Formula  Space group  Case  Method  Remark  Result
ScSbLa2O6  R3, rhombohedral  -  HSE06  doubtful: it includes the strain energy of another functional's geometry  formation energy -2.97 eV/atom
Sn2ZnSr  Cmcm, orthorhombic  -  PET-MAD-S 1.6 (machine-learned potential)  without LO-TO splitting  highest-frequency Γ mode without LO–TO splitting 202 cm⁻¹
Zr5Si2C3  R-3m  -  optB86b-vdW  doubtful: it includes the strain energy of another functional's geometry  formation energy -0.89 eV/atom
Ir3Ru2NiBa3As6  F222, orthorhombic  +2.4% (100) biaxial strain  SOGGA  -  density of states N(E) averaged over approximately EF ± 0.4 eV 0.616 states/eV per atom
Al5PAs3Sb  Imm2, orthorhombic  -  PBEsol  -  formation energy -0.38 eV/atom
SnNiRu2  P4/mmm, tetragonal  -  PBEsol  -  formation energy 0.11 eV/atom
BiSbSeTe2  R3m, rhombohedral  -  HSE06+D3(BJ)  -  calculated smallest valence-to-conduction band gap at the same k-point 0.431 eV
NiAs-type scandium monotelluride  P63/mmc, hexagonal  uniaxial strain ε = -0.8% along [11-20]  MS2  doubtful  average electron speed at the Fermi level 3.323 10⁵ m/s
Mg2ZnBN3  P63/mmc  -2.25% biaxial strain in the (0001) plane  r²SCAN  -  average electron effective mass 0.25 m0
Au2HPSe4  P1, triclinic  -  PBEsol+D3(BJ)  doubtful  average electron effective mass 0.87 m0
Fe6O  P-31m, trigonal  -  PBEsol  -  formation energy -0.08 eV/atom
Se2S  P1  -2.4% biaxial strain in the (001) plane  r²SCAN+D3(BJ)  -  calculated smallest valence-to-conduction band gap at the same k-point 1.450 eV